{"compound": "MgBe3O4", "space_group": "P-43m, #215", "method": "a fit to the RPA's screening (on r2SCAN's bands)", "inverse screening length [Å⁻¹]": 1.49}
{"compound": "SbAs", "space_group": "Pnma, #62", "system": "temperature: 300, bands: hse06, carriers: electrons, doping: 19", "method": "AMSET without the carriers' screening of phonons (r2SCAN's bands fitted to HSE06's, with spin-orbit coupling)", "AMSET-predicted Seebeck coefficient α at 300 K for 10¹⁹ cm⁻³ electron doping [μV/K]": -201}